Calculated properties

thermal ALD of Ir on Ir(100) from Ir(acac)(CO)2, then HCOOH, doses: 10 Pa for 2 s then 100 Pa for 10 s, with 5 s purges, acac: acetylacetonate by a mean-field microkinetic model on RPBE//rev-vdW-DF2 (worse than guessing on published processes) (remark: this model missed its lab check; the model has no sink for the precursor's carbon, so any that stays limits growth; no growth of Ir, with solid C favoured; that may be false, as this functional puts deposition too far uphill) => net Ir growth per cycle (100 °C) 0.00 atoms/nm², net Ir growth per cycle (200 °C) 0.00 atoms/nm², net Ir growth per cycle (300 °C) 0.00 atoms/nm²